r²SCAN+U predicts that Ba3Fe2O7 (I4/mmm) (remark: metallic, and in good metals electrons carry most of the heat) has a B/G of 1.98, a longitudinal wave velocity of 5.52 km s⁻¹, a shear wave velocity of 3.03 km s⁻¹, a Debye-averaged speed of sound of 3.38 km s⁻¹, a T_D of 418 K and a minimum lattice thermal conductivity of 1.1 W m⁻¹ K⁻¹.